First-principles data

C23H13Cl2NO (P-1)
functional: r²SCAN+rVV10
average Bader volume of C: 10.1 Å³
average Bader volume of H: 6.1 Å³
average Bader volume of O: 17.7 Å³
average Bader volume of N: 13.8 Å³
average Bader volume of Cl: 29.3 Å³

CsK₂LiBr₄ (Cmcm)
functional: r²SCAN+rVV10
hole eff. mass (a direction): 1.7 m0
hole mass along the b-axis: 21 m0

Nb₃AtBr₇ (P3m1)
functional: r²SCAN+rVV10
average Bader volume of Nb: 14.7 Å³
average Bader volume of At: 37.2 Å³
average Bader volume of Br: 32.7 Å³

Au₂Sb₂Te (Cmc2₁)
functional: r²SCAN+rVV10
C44: 6.9 GPa
C55: 17.9 GPa
C66: 14.9 GPa

TaMoGa (I4mm)
functional: r2SCAN meta-GGA
absolute value of eQV_zz/h at the molybdenum nucleus: 4.84 MHz
frequency of the uppermost Mo NQR line: 1.45 MHz
gallium electric field gradient (V_zz): -3.28 ×10²¹ V/m²
η_Q(Ga): 0.00
absolute value of eQV_zz/h at the gallium nucleus: 13.6 MHz
frequency of the uppermost Ga NQR line: 6.79 MHz

TlAgSeO₄ (I4̄)
functional: r2SCAN meta-GGA
Tl 6s PDOS per atom integrated over occupied states: 1.9
occupied Tl 6s band centre relative to the VBM: -3.38 eV
Tl 6p PDOS per atom integrated over occupied states: 0.6
occupied Tl 6p band centre relative to the VBM: -3.11 eV
Ag 4d PDOS per atom integrated over occupied states: 9.8
occupied Ag 4d band centre relative to the VBM: -1.85 eV

CrMnNi₂ (I4/mmm)
functional: r2SCAN meta-GGA
σ_abs/V for a small spherical nanoparticle in water at λ = 400–700 nm: 8.1 μm²/μm³
σ_abs/V for a small spherical nanoparticle in water at λ = 700–1350 nm: 2.5 μm²/μm³

Cu₆OF₁₁ (P1)
functional: r2SCAN meta-GGA
C11: 137 GPa
C12: 84.5 GPa
C13: 82.3 GPa
C22: 189 GPa
C23: 29.6 GPa
C33: 209 GPa